First-principles data

Crystal; Symmetry; Case; Theory; Remark; Result
α-alumina; -; H_i, defect charge of +1; HSE06 (partly with r2SCAN force constants) + T-matrix; "not checked against measurements; the defect's scattering is probably a little low; a charged defect's resonance can depend on the cell's size"; lowest resonant phonon-scattering frequency, sharp or broad, from the scattering phase shifts 10 THz
reaction Rh(C2H4)2(Cp)* → Rh(C2H4)2* + (Cp)* on Rh(111) precovered with 10.2 O per nm²; -; 1.57 nm² surface supercell; r2SCAN+rVV10//rev-vdW-DF2; "the same calculation in rev-vdW-DF2 missed its lab check on clean surfaces' barriers; the barrier may be too high, as the path starts above the reactants' lowest state; DFT didn't follow the whole path; the slab's lower magnetic state isn't used"; transition-state energy relative to the gas-phase reactant -0.03 eV
gas-phase abstraction reaction of Al(CH3)3 with NH2 to give Al(CH2)(CH3)2 and NH3; -; -; transition-state theory with Eckart tunneling on ωB97M-V//ωB97X-D3(BJ); overstated, as the saddle lies below the reactants; "log₁₀ reaction probability per collision (100 °C, high-pressure limit) -0.8; log₁₀ reaction probability per collision (200 °C, high-pressure limit) -1.5; log₁₀ reaction probability per collision (300 °C, high-pressure limit) -1.9; log₁₀ reaction probability per collision (400 °C, high-pressure limit) -2.1"
non-crystalline In–Ga–Zn oxide with [In]:[Ga]:[Zn] = 4:1:1; -; "In atom (bonded to 6 O; 2.82 Å from the defect) at interstitial H (charge +1; as a hydroxyl; nearest metals Zn at 2.4 Å, Ga at 2.5 Å, In at 2.6 Å, In at 2.8 Å and In at 2.9 Å)"; HSE06 on r2SCAN geometries; "such values missed their lab check, which had only other elements; a learned potential made the glass; the sign means little, as η is near 1"; ¹¹⁵In quadrupolar coupling constant C_Q -154 MHz
gaseous La(allyl)3⁺; -; doublet, cation of: tris(allyl)lanthanum; ωB97X-D3(BJ); -; "length of the shortest bond between central La and ligand C 2.574 angstrom; longest center-to-ligand La–C distance 3.099 angstrom; smallest allyl-La-allyl angle 109 degrees; largest allyl-La-allyl angle 113 degrees"
otherwise H-covered AlN(0001); -; "reaction Ga(C2H5)3(g) + NH2* → NH(Ga(C2H5)2)* + C2H6(g) (exchange with a surface group; the two bonds swap partners) at a surface Al atom, H on three top atoms in four, a neighbouring Al bears H, 1.00 nm² cell"; rev-vdW-DF2//r2SCAN+rVV10; "not checked against measurements; a higher saddle may lie on the way; a lower path may exist; the saddle covers only a later part of the step; the saddle may be that of another motion; the surface rearranged as it relaxed"; "activation barrier relative to an intermediate 1.24 eV; TS energy vs. separated reactants -0.99 eV; maximum uphill energy along the full pathway through desorption, from any state to any later one 1.51 eV"
gaseous BMeF; -; name: fluoro(methyl)boron; G0W0@ωB97X-D3(BJ)//ωB97X-D3(BJ); not checked against measurements; "electron binding energy of occupied level 7, numbered downward from the highest with degenerate levels taken together 17.1 eV; electron binding energy of occupied level 8, numbered downward from the highest with degenerate levels taken together 19.4 eV; electron binding energy of occupied level 9, numbered downward from the highest with degenerate levels taken together 23.5 eV; electron binding energy of occupied level 10, numbered downward from the highest with degenerate levels taken together 38.2 eV"
hydroxylated monoclinic HfO2(-111), with 2.3 terminal OH and 2.3 bridging OH per nm²; -; "band of the rock of CH3 bonded to Si (mixed with the antisymmetric Si-C stretch of CH3 bonded to Si; the lower in wavenumber of 2 such; 2 modes per cell) at the reacting site after the step O-H* + SiMe3(NMe2) → O-SiMe3* + HNMe2, 1.3 nm² cell"; r2SCAN+rVV10; the product may have lower forms; fraction of the band's vibrational character from the assigned motion 61 %
silicon; Fd-3m, No. 227; Ge substituting for Si at an undissociated screw dislocation, Burgers vector 1/2⟨110⟩, line along ⟨110⟩, core structure: glide set, reconstructed with a double period, one defect per 15.4 Å of line; HSE06 on r2SCAN geometries; the same calculation in r2SCAN missed its lab check; defect–dislocation binding energy for q = 0, positive for attraction 0.06 eV
Ru/Si-terminated CsCl-type RuSi(110) slab with F in a subsurface interstitial position; -; fluorine overlayer of 5.5 atoms/nm² (4 per cell), most loosely bound atom at its most stable interstitial site 2.15–4.3 Å deep, others left adsorbed; rev-vdW-DF2; "this method missed its lab check on pure metals; a host atom moved far off its site; metastable, as a structure with a displaced host atom lies lower; reference state: metastable, as a structure with another adatom moved lies lower"; relative energy vs. surface F 4.37 eV
Ruddlesden–Popper (RP) compound Sr5Hf4O13; -; stress-free, space group Cmc21; r2SCAN+rVV10; not checked against measurements; "average bond length at the Sr sites 2.658 angstrom; minimum first-shell bond length R_min of Sr 2.430 angstrom; Sr effective coordination number 7.5; maximum displacement d_max of Sr from its ideal site 0.19 angstrom; average bond length at the Hf sites 2.077 angstrom; minimum first-shell bond length R_min of Hf 2.063 angstrom"
bare GaN(10-10) surface; -; "Al atom (in CH3Al; bonded to C, and to 2 N and Ga of the surface) of reacted AlMe3 (split into CH3Al (on Ga and N) and 2 × CH3 (on Ga)), 1.01 nm⁻² coverage"; r2SCAN ΔSCF on r2SCAN+rVV10 geometries; "its lab check passed, but had no case like this; its calibration, in a metal, may not carry over; other products may be lower"; Al 2p3/2 core ionization energy (relative to the vacuum level of the surface with no adsorbate, calibrated using one experimental peak) 79.22 eV